Computed values

GaAt<sub>3</sub> (space group C2/m)
functional: HSE06+D3(BJ)
mean atomic volume: 36.5 Å³/atom

ordered In<sub>2.5</sub>Ga<sub>0.5</sub>P<sub>2</sub>Bi (space group P3m1)
functional: DFT-LDA
remark: doubtful: it includes the strain energy of another functional's geometry
formation enthalpy: -0.04 eV/atom